DFT results

Calculations on BaAu3Ge (space group P4/nmm) with AM05 yield an average DOS within approximately ±0.4 eV of the Fermi level of 0.382 states/eV per atom. Calculations on a Bi dopant on a Sn site (site 6 of 7) in ordered Sn<sub>0.4375</sub>Si<sub>0.5625</sub> (space group Pmm2) (1 out of 14) with PET-MAD-S 1.6 (machine-learned potential) yield an energy of substitution of 0.69 eV. With r²SCAN+SOC, we obtain for BiAu<sub>3</sub>Mg<sub>2</sub>(1 0 1) surface (space group P4/mmm) (slab thickness = 6.3 Å) a WF of 3.74 eV. Calculations on Al<sub>2</sub>Rh<sub>2</sub>Si (space group P-3m1) with HISS yield an average DOS within approximately ±0.4 eV of the Fermi level of 0.294 states/eV per atom. Calculations on the neutral Ru vacancy (site 1 of 2) in Ru<sub>2</sub>BiScO<sub>6</sub> (space group R3) (supercell of 30 atoms) with r2SCAN (remark: doubtful: the average over energy may be far from the value at the Fermi level itself, and can even change the other way) yield an average DOS within approximately ±0.4 eV of the Fermi level of 0.652 states/eV per atom. Calculations on ordered In<sub>0.75</sub>Ga<sub>0.25</sub>P<sub>0.75</sub>Sb<sub>0.25</sub>(0 1 0) surface (space group Amm2) (slab thickness = 12.5 Å) with HSE06 yield a ⟨d<sub>NN</sub>⟩ of 2.504 Å, a slab thickness between the outermost nuclei of 12.63 Å and a minimum atomic pair distance r<sub>min</sub> of 2.367 Å. With LDA (VWN), we obtain for AlGaNSb(0 1 0) surface (space group Cc) (slab thickness = 11.2 Å) a calculated energy gap of 0.52 eV. With HSE06, we obtain for the neutral Ca vacancy in AlAuCa (space group Pnma) (supercell of 24 atoms) an average DOS within approximately ±0.4 eV of the Fermi level of 0.355 states/eV per atom. Calculations on Cl substituting for Se (site 3 of 3) in In6GaTe4Se3 (space group Cm) (1 in 9) with PBEsol yield a cell parameter a of 7.358 Å, a b of 4.263 Å, a lattice constant c of 24.04 Å, an average distance from the dopant site to its 6 nearest neighbors of 3.017 Å and a relative variation of the volume per atom of 0.858 %. Calculations on an Al dopant on a Pd site (4-fold site) in palladium silicide (space group P31m) (1 out of 18) with PET-OMat-S (machine-learned potential) yield an energy of substitution of 1.09 eV. Calculations on a Ti dopant on a Zr site (next to 4 Au, 4 In and 4 Zr) in InAu<sub>2</sub>Zr<sub>3</sub> (space group P4/mmm) (1 out of 12) with HSE06 yield an average DOS within approximately ±0.4 eV of the Fermi level of 0.737 states/eV per atom. Calculations on a neutral Ga-on-In antisite (site 5 of 5) in In5Ga3Te2Se6 (space group P3m1) (48-atom cell, from the pure elements) with r²SCAN+D3(BJ)-ATM (remark: doubtful: it includes the strain energy of another functional's geometry) yield a defect formation enthalpy ΔH<sub>f</sub> of 0.05 eV. With WC, we obtain for Rb<sub>2</sub>Se<sub>5</sub> (space group C2/m) a heat of formation of -0.68 eV/atom. Calculations on a Si dopant on a Ge site (9-fold site) in Sc<sub>4</sub>Y<sub>2</sub>Ge<sub>3</sub>O<sub>2</sub> (space group I4/mmm) (doped with 8.33% silicon) with HSE06 yield an average DOS within approximately ±0.4 eV of the Fermi level of 0.416 states/eV per atom. With PBEsol, we obtain for aragonite calcium carbonate(0 0 1) surface (space group Pnma) (slab thickness = 7.9 Å) an E<sub>vac</sub> − E<sub>VBM</sub> of 5.06 eV. Calculations on CaRhIrSn2 (space group P4/nmm) with MACE-MPA-0 (machine-learned potential) yield an elastic stiffness constant C<sub>44</sub> of 15.61 GPa, a ν<sub>VRH</sub> of 0.412, a longitudinal sound velocity v<sub>l</sub> (polycrystalline) of 3.548 km s⁻¹, a transverse sound velocity v<sub>t</sub> of the polycrystalline aggregate of 1.375 km s⁻¹ and a Debye temperature from elastic wave velocities of 165.6 K. With LDA, we obtain for HgAg<sub>2</sub>GeSe<sub>3</sub>Te(0 1 0) surface (space group Cm) (slab thickness = 12.6 Å) a CBM depth below vacuum of 5.23 eV. Calculations on Hg<sub>2</sub>Zn<sub>2</sub>BeTe<sub>5</sub> (space group Pm) with HSE06 yield a strong-absorption edge at α = 10 × 10⁴ cm⁻¹ of 2.406 eV, a spectral reflectance at 589 nm of 30.19 %, a refractive index at 589 nm of 3.392, an Im(ñ) at 589 nm of 0.380, a refractive index at 193 nm of 1.887 and an Im(ñ) at 193 nm of 2.322. Calculations on ZrPo (space group P6<sub>3</sub>/mmc) with BLYP yield an average DOS within approximately ±0.2 eV of the Fermi level of 0.403 states/eV per atom. Calculations on the (010) surface of Co5NiGa6 (space group Cmmm) (12.0 Å film) with HISS yield an average DOS within approximately ±0.2 eV of the Fermi level of 0.183 states/eV per atom, a spin polarization P close to the Fermi level of 24.35 % and a largest on-site spin moment of 1.807 Bohr magnetons. Calculations on an atomically thin sheet of SnHf<sub>2</sub>S<sub>5</sub>Se with HSE06 yield a cell parameter a of 3.671 Å, a b of 19.16 Å and a thickness t measured between outermost atomic centres of 3.208 Å. With r²SCAN+rVV10, we obtain for an atomically thin sheet of PtSnTiS<sub>6</sub> (space group Cm) (2 layers thick) (remark: doubtful) an E<sub>vac</sub> − E<sub>VBM</sub> of 6.43 eV. With LDA, we obtain for Hf substituting for Ta in Ta4Mo5 (space group I4/mmm) (1 in 12) (remark: doubtful: it includes the strain energy of another functional's geometry) an energy of substitution of 0.33 eV. With r2SCAN, we obtain for the (100) surface of RbNbAsO5Cl (space group P4/nmm) (13.4 Å film) a γ<sub>surf</sub> of 0.46 J/m2. Calculations on Fe<sub>2</sub>NbZrAsP (space group Pmn2<sub>1</sub>) with PBEsol yield an average DOS within approximately ±0.4 eV of the Fermi level of 0.705 states/eV per atom and a ΔE<sub>mix</sub> vs. Pmn21 ZrNbFe<sub>2</sub>P<sub>2</sub> and Pmn21 ZrNbFe<sub>2</sub>As<sub>2</sub> of 7.331 meV per atom. Calculations on TiPt<sub>2</sub>Ni<sub>2</sub>Si<sub>3</sub> (space group P2) with PBEsol yield an average DOS within approximately ±0.4 eV of the Fermi level of 0.550 states/eV per atom. With N12, we obtain for PtLu<sub>2</sub> (space group Pnma) an average DOS within approximately ±0.4 eV of the Fermi level of 0.855 states/eV per atom. With HSE06, we obtain for Ca2Ti2SnO8 (space group C2/m) a minimum atomic pair distance r<sub>min</sub> of 1.886 Å. With PBEsol, we obtain for ordered Ba<sub>0.5</sub>Sr<sub>0.5</sub>Zr<sub>0.5</sub>Ti<sub>0.5</sub>O<sub>3</sub> (space group F-43m) (remark: doubtful) an orientationally averaged effective hole mass (harmonic average) of 1.189 m0. With HSE06, we obtain for the (001) surface of CdSnGe2O6 (space group C2/c) (10.5 Å film) a calculated energy gap of 2.66 eV. With PBEsol+SOC, we obtain for a Nb dopant on a Mg site in magnesium acetylide (space group P4<sub>2</sub>/mnm) (1 out of 16) a net μ<sub>spin</sub> per cell of 0.998 Bohr magnetons, a largest on-site spin moment of 0.565 Bohr magnetons and a highest atom-resolved orbital moment m<sub>L</sub> in absolute value of 0.032 Bohr magnetons. With PBEsol, we obtain for IrTi<sub>2</sub>Ge<sub>2</sub> (space group P4/mnc) an average DOS within approximately ±0.4 eV of the Fermi level of 0.651 states/eV per atom.